transition-state theory on r2SCAN+rVV10 (no better than guessing on published processes) gives the initial uptake of bis(cyclopentadienyl)ruthenium with no inhibitor on bare Ru(0001) versus hydroxylated rutile SnO2(110), with 4.7 terminal OH and 4.7 bridging OH per nm² (precursor at 10 Pa) (remark: this method missed its lab check on sticking probabilities; first steps on ideal surfaces, not a film's selectivity; this approach missed its lab check on selectivity; uptake on Ru(0001) may be too high) a log10 of the Ru(0001)/SnO2 uptake rate ratio at 150 °C of 21.1, a log10 of the Ru(0001)/SnO2 uptake rate ratio at 250 °C of 16.9 and a log10 of the Ru(0001)/SnO2 uptake rate ratio at 350 °C of 14.1.